Simulation summary

We ran PBEsol ΔSCF on r²SCAN+rVV10 geometries on a Ru atom (in a molecule with no bond to the surface; bonded to 10 C) of intact adsorbed Ru(EtCp)2 on H_fcc/Ru(0001) at θ_H = 1 (coverage 0.99 per nm²) (remark: its lab check passed, but had no case like this; a charge-transfer final state, so the main line may lie higher; less sure for a transition metal in a compound) and found that its core-level Ru 3d5/2 binding energy (from the Fermi level, calibrated to one measured line) is 279.83 eV and its core-level Ru 3d5/2 binding-energy shift (relative to the substrate's own line) is -0.17 eV.